DFT results

monoclinic HgRu₂Ce₆ in C2/m | r2SCAN | N(EF) 1.58 per eV per atom
cubic GaFe₄Ta in F4̄3m | r2SCAN | net magnetization 1.30 μB per atom